Calculated properties

[HSE06+D3(BJ)] monoclinic ordered InSe0.75S0.25 (Cm): calculated smallest direct gap = 1.274 eV, hole mass (harmonic mean over directions) = 0.265 m_e, shear modulus (Hill average) = 18.76 GPa, Young's modulus (Hill average) = 47.38 GPa, Poisson's ratio (Hill average) = 0.263
[DFT-HSE06] rhombohedral GaCdSbS (R3m): calculated smallest direct gap = 0.886 eV
[DSH] CsAgF6 (R-3m), at 1.5 GPa: calculated smallest direct gap = 6.163 eV
[DFT-r2SCAN] tetragonal ordered Cs0.5K0.25Rb0.25CaSb (I4mm): calculated smallest direct gap = 1.959 eV
[PBEsol+D3(BJ)] tetragonal ordered Mg0.25Cd0.25Zn0.5O (I-42m): calculated smallest direct gap = 0.811 eV
[PBEsol+D3(BJ)] chalcopyrite-type SnZnP2: calculated smallest direct gap = 0.801 eV [expt.: band gap 1.66 eV (298 K, direct)]
[GLLB-SC] Ge2N2O (Cmc21): calculated smallest direct gap = 4.936 eV
[DFT-r2SCAN] MgSbSe2I (C2/m), -0.8% uniaxial strain along [100]: calculated smallest direct gap = 1.559 eV
[DFT-HSE06] orthorhombic AuAgO2 (Cmcm): calculated smallest direct gap = 2.376 eV
[DFT-r2SCAN] rhombohedral BiCdBaBr (R-3m), at the lattice parameters of BaSrBiBr: calculated smallest direct gap = 0.148 eV
[DFT-HSE06] Bi2O2ClBr (P4mm) (remark: doubtful: it relaxed to a cell whose proportions differ from the given one's by over 8%): calculated smallest direct gap = 3.932 eV
[DFT-HSE06] monoclinic PNO (Cc), biaxially strained by +2% in the (001) plane: calculated smallest direct gap = 7.026 eV, energy relative to the unstrained cell = 2.291 meV/atom, mean in-plane stress, positive in tension = 1.715 GPa
[DFT-HSE06] cubic ZrNH (F-43m): calculated smallest direct gap = 2.906 eV
[DFT-HSE06] monoclinic ordered Mo0.25W0.75O3 (Pm), biaxially strained by +1.6% in the (001) plane: calculated smallest direct gap = 2.178 eV, energy relative to the unstrained cell = 6.351 meV/atom, mean in-plane stress, positive in tension = 4.509 GPa
[DFT-PBEsol] GaAl2P2Sb (I-4m2), at 1 GPa: calculated smallest direct gap = 0.997 eV
[HISS] trigonal ordered W0.75Mo0.25S0.75Se1.25 (P3m1), biaxially strained by +2% in the (0001) plane: calculated smallest direct gap = 0.984 eV